We ran optB88-vdW//rev-vdW-DF2 on the reaction AlH(CH3)2Cl* + Rh(CO)2* → Al(CH3)2Cl* + RhH(CO)2* on Al/Rh-terminated RhAl(110) (remark: the same calculation in rev-vdW-DF2 missed its lab check; a bond is so stretched that an adsorbate may be little more than its pieces; the saddle has no imaginary mode on a rigid slab; the barrier may be far too high, as the path may not begin at the reactant's lowest pose) and found that its ΔE‡ from the separately adsorbed reactants is 0.87 eV.

We ran RPBE//rev-vdW-DF2 on the reaction Al(CH3CH(CH2)CH3)2* + TiBr4* → Al(CH3CH(CH2)CH3)2Br* + TiBr3* on Al-terminated Al3Ti(110) (remark: the program warned about an electronic state; close to its periodic image, so may depend on the cell's size; further bonds break past the saddle) and found that its ΔE‡ from the separately adsorbed reactants is 0.87 eV.

We ran optB88-vdW//rev-vdW-DF2 on the conversion of adsorbed CHC and adsorbed oxygen into adsorbed C2 and adsorbed OH on Ru(0001) (remark: the same calculation in rev-vdW-DF2 missed its lab check) and found that its ΔE‡ from the separately adsorbed reactants is 2.15 eV.

We ran r2SCAN+rVV10//rev-vdW-DF2 on the reaction TiI4* + SiCl3* → TiI3* + SiCl3I* on Si-terminated TiSi(210) (axes b < c < a) (remark: the same calculation in rev-vdW-DF2 missed its lab check; close to its periodic image, so may depend on the cell's size; a lower path, on which other bonds change too, may exist; a much lower path may exist) and found that its ΔE‡ from the separately adsorbed reactants is 2.41 eV.

We ran rev-vdW-DF2 on TiCl4(ads) + AlCl3(ads) → AlCl4(ads) + TiCl3(ads) on Al-terminated γ-TiAl(110) (remark: this method missed its lab check; close to its periodic image, so may depend on the cell's size) and found that its ΔE‡ from the separately adsorbed reactants is 0.93 eV.

When *MoO2Cl2 + *SiCl3 → *MoO2Cl + *SiCl4 on Si-terminated tetragonal-phase MoSi2(112) is calculated with RPBE//rev-vdW-DF2 (remark: further bonds break past the saddle), the ΔE‡ from the separately adsorbed reactants is 2.06 eV.

When the formation of cyclo[CCHCHCHCHCH]* and OH* from C6H6* and O* on the (211) surface of rhodium is calculated with optB88-vdW//rev-vdW-DF2 (remark: the same calculation in rev-vdW-DF2 missed its lab check), the ΔE‡ from the separately adsorbed reactants is 1.43 eV.

When c-[CCH(O)CH2CH2CCHCH2CH2]* + O* → c-[CCH(O)CH2CH2CCHCH2CH]* + OH* on Ir(111) is calculated with RPBE//rev-vdW-DF2, the ΔE‡ from the separately adsorbed reactants is 1.02 eV.